First-principles data

Task: estimate the transition-state theory on r²SCAN+rVV10 result for the reaction Se-Se + HF → Se-F + H-Se of one molecule with one Se-Se bond in amorphous phase of As2Se3 (at one 2.35 Å bond picked for a low transition state, for a low product and as typical, with the attacked Se bonded to 1 Se and 1 As, and the leaving Se to 1 Se and 1 As at an angle of 101° to the bond) (remark: not checked against measurements; a learned potential made the glass; other bonds change too; the highest of 2 saddles; the attacked bond doesn't fully break; no tunnelling or back reaction).
Answer: log10(A/s⁻¹) at 900 °C (ZPE term included in A) 12.6

Task: estimate the transition-state theory on r²SCAN+rVV10 result for the reaction Ge-Se + CH3OH → Ge-OCH3 + H-Se of one molecule with one Ge-Se bond in amorphous phase of GeSe (for a representative 2.42 Å Ge–Se bond, attacked Ge coordinated by 3 Se and 1 Ge, leaving Se by 2 Ge, Ge–Se–Ge angle 93°) (remark: not checked against measurements; a learned potential made the glass; leaves out any barrier to the bond's final parting; a higher saddle may lie on the way; no tunnelling or back reaction).
Answer: log10(A/s⁻¹) at 900 °C (ZPE term included in A) 13.9